Calculated properties

formula	case	functional	remark	uncorrected E_form relative to the stoichiometric interface, with the nitrogen chemical potential set by N₂ at 0 K [eV per N added]
a shorted capacitor of wurtzite AlN (0001) between Ru(0001) electrodes	8 cation planes thick, hcp Ru strained to fit the film, abrupt single-domain model, with 1/3 N added for each outermost cation at its top interface, polarized away from the top interface	PBEsol with a finer k-mesh on r2SCAN+rVV10 geometries	not checked against measurements; includes any change in the interface's reconstruction	0.50
short-circuited TiN(111)/AlN(0001)/TiN(111) capacitor with a wurtzite film and Ti-terminated electrodes	8 cation planes thick, rock-salt TiN strained to fit the film, abrupt single-domain model, with 2/3 N added for each outermost cation at its top interface, polarized away from the top interface	r2SCAN+rVV10	not checked against measurements; an electrode reconstructed; includes any change in the interface's reconstruction	-0.24
wurtzite Al₀.₆₇Sc₀.₃₃N(0001) sandwiched between short-circuited Ru(0001) electrodes	8 cation planes thick, ordered alloy with zigzag chains of the rarer cation, hcp Ru strained to fit the film, abrupt single-domain model, with 1 N added for each outermost cation at its top interface, polarized away from the top interface	PBEsol on r2SCAN+rVV10 geometries	not checked against measurements; includes any change in the interface's reconstruction	0.45